Calculated properties

Task: estimate the r2SCAN result for Pt_Ti in tetragonal SrTiO₃ in I4/mcm (q = 0) (remark: such values missed their lab check, which had only other elements).
Answer: initial-state Sr 3d binding-energy shift from the perfect crystal (mean over 8 atoms 3.4 Å from the defect's centre) 0.08 eV and initial-state Ti 2p binding-energy shift from the perfect crystal (one atom 3.9 Å from the defect's centre) 0.03 eV